Calculated properties

At the HSE06-D3(BJ)//r2SCAN+rVV10 level, the reaction [C4H9S]* + MoO2Cl2 → Cl* + [C4H9S]MoO2Cl at a full inhibitor layer of butanethiol (bound by BuSH + OH* → C4H9S* + H2O; 4.1 per nm²), less one molecule per cell, on amorphous MoO3 with 4.1 OH per nm² (a model of molybdenum's native oxide) (1.46 nm² cell) (remark: not checked against measurements; from a constrained structure, not a true saddle; one patch of a glass that a learned potential made) shows a transition-state energy relative to the separated reactants of 0.37 eV and an activation energy E<sub>a</sub> referenced to the adsorbed state of 1.41 eV. At the ωB97M-V/SMD//B3LYP-D4 level, the aqueous cleavage of the Si-N bond of Si(SiH3)(NH2)2-NHSiH3 (a cluster model of silicon-rich nitride) by HF with H3O⁺ (3 further explicit waters, etchant at 1 mol/L, its parts already together, associative path) (remark: this method missed its lab check) shows a ΔG for forming the fourth intermediate, an adduct, from the isolated reactants at 25 °C of -120.1 kJ mol⁻¹, a ΔG(TS5, Si-N breaking) at 25 °C relative to separated reactants of -105.6 kJ mol⁻¹ and a product-complex free energy at 25 °C, referenced to the free reactants of -131.7 kJ mol⁻¹. At the PBEsol level, Mo on Al's site in a stack of amorphous Al2O3 between Mo(110) electrodes (2.3 Å from the electrode's outer plane at interface 1, at a site bonded to 4 O, 8.9×10¹³ per cm²) (remark: one site in one model; the defect moves or rebonds away from this site; includes another atom's leaving its site; includes a wider rearrangement of the stack; only its sign was checked against measurements) shows a Δφ<sub>bn</sub> (positive if EWF rises) of -0.15 eV. At the HSE06 level, interstitial O near the Si<sub>4</sub>O<sub>5</sub>N<sub>2</sub>/Si(001) interface (0.5 Å into the Si from interface 2, bonded to 2 Si at charge 0, Fermi level at the VBM of Si, against O2 molecules) (remark: one site in one model; not checked against measurements) shows a defect formation energy in charge state 0 of -4.26 eV. At the LAK on r2SCAN geometries level, an O atom (neighbours Ga at 1.87 Å (which has 4 O), Ga at 1.91 Å (5 O), Zn at 2.15 Å (4 O), Zn at 2.24 Å (3 O); 3.17 Å from the defect) at an O vacancy (charge 0; the missing O was bonded to 1 Ga and 3 Zn; nearest metals Ga at 1.6 Å, Zn at 1.8 Å, Zn at 1.8 Å, Zn at 3.1 Å and Ga at 3.4 Å) in amorphous InGaZnO<sub>4</sub> cooled from the melt at 3 K/ps (remark: such values missed their lab check; a learned potential made the glass) shows an electric quadrupole coupling constant C_Q of the O-17 nucleus of 2.45 MHz and a quadrupolar asymmetry parameter η<sub>Q</sub> of 0.27. At the r2SCAN level, Ti on the Si site (Ti<sub>Si</sub>) in MoSi<sub>2</sub> (moly disilicide) (No. 139) shows a net Bader charge of titanium of 1.32 e, an atomic magnetic moment of titanium of 0.0 μB, a relaxation volume of 5.4 Å3, a shortest Ti-Si interatomic distance of 2.61 Å and a shortest Ti-Mo interatomic distance of 2.64 Å. At the r2SCAN on HSE06 geometries level, B on the Al site (B<sub>Al</sub>) in AlN (aluminium nitride) (charge +1, spin 1/2, about Cs symmetry, nucleus: Al with 4 N at 1.86 to 1.88 Å, 1.88 Å from the atom with the most spin, mean of 2 alike) (remark: the sign means little, as η is near 1) shows an e²qQ/h of ²⁷Al of -3.21 MHz. According to r2SCAN + a Boltzmann size-effect model, C15 ZrMo<sub>2</sub> ((111) top surface, current along [10-1], single crystal with fully diffuse surfaces) (remark: not checked against measurements; its bulk resistivity comes from a calculation that missed its lab check) has a line resistivity at 295 K (5 nm CD, aspect ratio 1) of 33.2 μΩ·cm, a line resistivity at 295 K (10 nm CD, aspect ratio 1) of 23.3 μΩ·cm and a line resistivity at 295 K (20 nm CD, aspect ratio 1) of 18.0 μΩ·cm. According to r2SCAN on r2SCAN+rVV10 geometries, a freestanding Hf<sub>0.5</sub>Zr<sub>0.5</sub>O<sub>2</sub> membrane with (010) faces and 6 cation layers, derived from the polar oIII polymorph (Pca2_1) (polar axis c, Hf and Zr in alternate planes, with 2 H2O taken up on each face per 27 Å² cell) (remark: not checked against measurements) has a total energy referenced to the bulk monoclinic (P21/c) crystal and isolated H<sub>2</sub>O molecules at T = 0 K of 16.9 meV per cation and an energy of the parent bulk crystal relative to the bulk monoclinic (P21/c) phase of 54.6 meV per cation. According to DD-PBE0 on r2SCAN geometries, an extra Al atom in amorphous Ta3N5 (charge +3, mean over cells) (remark: not checked against measurements; a learned potential made the glass; a lower path may be missing) has an E<sub>m</sub> for migration 10 Å away from the lowest-energy site of 3.17 eV. According to B2GP-PLYP-D3(BJ)//ωB97X-D3(BJ), the gas-phase dissociative ionization e⁻ + RuFCl → RuCl⁺ + F + 2 e⁻ (remark: not checked against measurements) has an E<sub>th</sub> (thermochemical, 0 K) of 13.01 eV. At the ωB97M-V/SMD//B3LYP-D4 level, the intermediate in the aqueous oxidation of the Si-H bond of Si(SiH3)2(OH)-H (a cluster model of silicon) by HO2⁻ (3 further explicit waters, etchant at 1 mol/L, multistep oxidation; at this point: adduct) shows a WBI(Si–H_leaving) of 0.87, an IAO partial charge of the central Si of 0.73 e and a q<sub>IAO</sub>(leaving H) of -0.18 e. At the rev-vdW-DF2//r2SCAN+rVV10 level, the reaction Al(hfac)* + 2 F* → Al vacancy + AlF2(hfac)(g) at a top Al atom (originally bonded to 5 F) on amorphous AlF<sub>3</sub> (1.39 nm² cell) (remark: not checked against measurements; one site of one small amorphous model) shows an etch product desorption energy of 3.15 eV. At the r2SCAN+rVV10 level, HfO<sub>2</sub> in the polar orthorhombic Pca2_1 phase ((011) film at -3% biaxial strain, uniform polarization reversal with oxygen crossing the cation planes, through Pbcm) shows a mean anion displacement relative to the cations of 0.654 Å and an average effective charge carried by an anion during switching of -2.01 e. At the rev-vdW-DF2 level, C<sub>2</sub>H<sub>5</sub>* dissociation to C<sub>2</sub>H<sub>4</sub>* and H* on NiSi(010) with mixed Ni/Si termination (indexed with b < a < c) (remark: not checked against measurements) shows a ΔE<sub>rxn</sub> (species adsorbed separately) of -0.43 eV. According to harmonic transition-state theory on rev-vdW-DF2, the reaction TiCpCl3* + AlI2* → TiCpCl2* + AlClI2* on Al-terminated Al3Ti(110) (remark: this method missed its lab check on barriers; the program warned about an electronic state; the path may rise further; only an estimate, as no saddle converged) has a log₁₀(k<sub>1</sub>/s⁻¹), forward step, per site with θ = 1 for each adsorbed reactant, T = 200 °C of 10.5, a log₁₀(k<sub>1</sub>/s⁻¹), forward step, per site with θ = 1 for each adsorbed reactant, T = 300 °C of 10.8, a log₁₀(k<sub>1</sub>/s⁻¹), forward step, per site with θ = 1 for each adsorbed reactant, T = 400 °C of 11.0 and a log10 of the reverse reaction rate per site in s⁻¹ at unit coverages and 300 °C of 3.4. At the transition-state theory on optB88-vdW//r2SCAN+rVV10 level, the reaction [C5H7O2]* + Zr(NMe2)4 → NMe2* + [C5H7O2]Zr(NMe2)3* (Zr(NMe2)4 = tetrakis(dimethylamido)zirconium) at a full inhibitor layer of acetylacetone (enol) (bound by Hacac → C5H7O2* + ½ H2; 3.4 per nm²) on bare TiN(100) surface (1.78 nm² cell, gas at 10 Pa) (remark: not checked against measurements; from a constrained structure, not a true saddle; with estimated vibrations) shows a log10 of the probability of reaction per gas-surface collision at 250 °C of -42.9. According to rev-vdW-DF2//r2SCAN+rVV10, CF<sub>3</sub>COOH on the fully Si–H terminated Si(111) surface (coverage 0.87 per nm², intact) (remark: not checked against measurements; at best metastable, as a reacted form is lower in r2SCAN+rVV10) has a ΔE<sub>ads</sub> (negative means binding) of -0.24 eV. According to PBE0-D3(BJ)/SMD//B3LYP-D4 with no outer waters, the aqueous conversion of [Ba(C2H6O7P2)(H2O)6] (distorted capped square antiprismatic, singlet, ligand bound by 1 alcohol OH and 2 phosphoryl O, protonated at coordinated alcohol O and phosphoryl O ×2) to [Ba(C2H6O7P2)(H2O)7] (capped square antiprismatic, singlet, ligand bound by 2 phosphoryl O, protonated at alcohol O and phosphoryl O ×2) (balanced by liquid water; ligand, in any protonation state: 1-hydroxyethane-1,1-diphosphonate) (remark: not checked against measurements) has a standard Gibbs energy change at 25 °C of 16.3 kJ mol⁻¹. According to r2SCAN+rVV10, one Ag atom on free-standing pristine graphene, at 6% biaxial tension (where it lands) (remark: this method missed its lab check) has an atom-to-midplane distance of the sheet of 2.46 Å. At the transition-state theory on ωB97M-V//r2SCAN+rVV10 with a CCSD(T) cluster correction level, the etch step (*O)2SiF2 + HCOOH(g) → (*O)SiF2(OCHO) + *OH (HCOOH breaking the Si-O back bond) on hydroxylated (0001) surface of α-quartz SiO<sub>2</sub> with 9.7 geminal silanol groups nm⁻² (1.44 nm² cell) (remark: r2SCAN+rVV10 missed its lab check on barriers) shows a log10 of the reaction rate per free site (s⁻¹) from the gas at 1 Torr and 25 °C of -21.9, a log10 of the reaction rate per free site (s⁻¹) from the gas at 1 Torr and 250 °C of -12.8, a log10 of the reaction rate per free site (s⁻¹) from the gas at 1 Torr and 600 °C of -7.8, a log10 of the rate coefficient in s⁻¹ for crossing the activation barrier from the adsorbed state, 25 °C of -20.5, a log10 of the rate coefficient in s⁻¹ for crossing the activation barrier from the adsorbed state, 250 °C of -6.9 and a log10 of the rate coefficient in s⁻¹ for crossing the activation barrier from the adsorbed state, 600 °C of 0.4. According to r2SCAN with HSE06 band edges, Cr on Nb's site in B-Nb2O5 (C2/c) (remark: less sure for a partly filled d or f shell; the host's gap is unsure; this method missed its lab check) has a (+/0) CTL above the VBM of 1.81 eV and a donor ionization energy (+/0) of 2.25 eV. At the PBE0-D3(BJ)//ωB97X-D3(BJ) level, dissociative electron attachment to gas-phase RuOBr<sub>2</sub> yielding Br⁻ and RuOBr (remark: not checked against measurements; a ground state's spin is unsure) shows an E<sub>th</sub> (thermochemical, 0 K) of -0.30 eV. At the HSE06 (partly with r2SCAN force constants) + T-matrix and Boltzmann transport level, La on the Mg site (La<sub>Mg</sub>) in MgO (magnesia) (charge +1, no free-carrier scattering, 1e20 defects/cm³, 300 K, relaxation-time approximation) (remark: the same calculation in r2SCAN missed its lab check on dopants that give free carriers; the defect's scattering is probably a little low) shows a frequency at which the cumulative κ<sub>L</sub> reaches 50% of its total of 6.2 THz and a phonon MFP Λ at κ<sub>cum</sub>/κ<sub>L</sub> = 50% of 21 nm.